Q: What does r2SCAN+rVV10 give for Th2GeSi3(001) (Imm2, No. 44)?
A: The specific surface energy is 0.92 J m-2.